Crystal & Symmetry & Case & Method & Remark & Result \\
\hline
Al$_2$B$_4$As$_3$PSb$_2$ & Cm, #8 & +3% [010] uniaxial strain, lateral dimensions fixed & DFT-PBEsol & doubtful: the gap is so narrow that the bands may be inverted & directionally averaged hole effective mass (harmonic mean) 0.253 m_0 \\
Li$_5$NCl$_2$ & Immm, #71 & - & LAK & - & directionally averaged hole effective mass (harmonic mean) 3.447 m_0 \\
TeSe3O & P1 & +1.5% biaxial strain in the (001) plane & DFT-PBEsol & - & directionally averaged hole effective mass (harmonic mean) 0.754 m_0; strain energy per atom 1.387 meV per atom; mean in-plane stress (negative in compression) 0.610 GPa \\
SnIn$_2$MgO$_6$ & P-3m1, #164 & - & r2SCAN+D3(BJ) & - & directionally averaged hole effective mass (harmonic mean) 0.877 m_0; median of the optical transition energies 6.912 eV \\
MgSnSb2O8 & C2/m & - & r2SCAN-L & doubtful & directionally averaged hole effective mass (harmonic mean) 1.401 m_0 \\
HfKRbCl$_6$ & I-4, #82 & - & DFT (LDA) & doubtful & directionally averaged hole effective mass (harmonic mean) 2.093 m_0 \\
MnAl$_2$Mg$_2$S$_6$ & C2/m, #12 & - & SCAN & doubtful & directionally averaged hole effective mass (harmonic mean) 1.432 m_0 \\
VTaCu$_6$Te$_8$ & P-4m2, #115 & - & DFT-PBEsol & - & directionally averaged hole effective mass (harmonic mean) 0.379 m_0 \\
SrMgO4 & C2 & +0.5% biaxial strain in the (100) plane & DFT-PBEsol & - & directionally averaged hole effective mass (harmonic mean) 1.766 m_0; median of the optical transition energies 9.435 eV; strain energy per atom 0.236 meV per atom; mean in-plane stress (negative in compression) 0.941 GPa \\
Al2SnI6 & R3 & - & SCAN+rVV10 & - & directionally averaged hole effective mass (harmonic mean) 0.985 m_0 \\
TaVO5 & Pmc21 & +1.5% biaxial strain in the (001) plane & DFT-PBEsol & doubtful & directionally averaged hole effective mass (harmonic mean) 5.983 m_0 \\
CS2 & Cmce & at 3 GPa & rVV10 & - & directionally averaged hole effective mass (harmonic mean) 0.743 m_0 \\